Simulation summary

[r²SCAN + SOC] alpha-YSF (space group P4/nmm): valence-band spin-orbit splitting Δ_SO = 0.13 eV, spin-splitting energy ΔE (VB) = 0.00 meV, α (VB spin splitting) = 0.00 eV Å, energy separation of the spin-split conduction bands = 0.00 meV, k-linear conduction-band spin-splitting coefficient = 0.00 eV Å